DFT results

Formula	Space group	System	Functional	Result	expt.
pyroxene CaCoGe2O6	-	-	r2SCAN meta-GGA	net spin moment 0.00 Bohr magnetons per atom	-
RhSnS	P2_1/c	neutral tin monovacancy (V_Sn), at the Sn-rich extreme	r2SCAN+rVV10	E_f 3.53 eV	-
lithium zinc germanate	Pc	-	r2SCAN+rVV10	volumetric mass density 4.20 g/cc; decomposition energy (negative if stable) -21 meV atom⁻¹; cohesive energy of the solid 4.62 eV/atom	-
(1-10) SrSi2B2O8 surface	P-1	-	r2SCAN+rVV10	E_surf 0.90 J/m²	-
CdSc2O4	Fd-3m	-	r2SCAN+rVV10	net spin moment 0.00 Bohr magnetons per atom	-
Rb2Bi4Se7	P2_1/m	-	r2SCAN meta-GGA	volumetric mass density 6.11 g/cc; decomposition energy (negative if stable) -1 meV atom⁻¹; cohesive energy of the solid 2.91 eV/atom	-
MnFeB3	Cmcm	-	r2SCAN meta-GGA	volumetric mass density 6.04 g/cc; decomposition energy (negative if stable) 31 meV atom⁻¹; cohesive energy of the solid 5.58 eV/atom; density of states at the Fermi energy 0.25 per eV per atom	-
Cs2Zn3S4	Ibam	-	HSE06 hybrid DFT	computed minimum vertical gap between the valence and conduction bands 3.89 eV; computed band gap with SOC 3.86 eV; volumetric mass density 4.15 g/cc; decomposition energy (negative if stable) -31 meV atom⁻¹	density 4.22 g/cm³ (Cs2Mn3S4 type, directly measured density)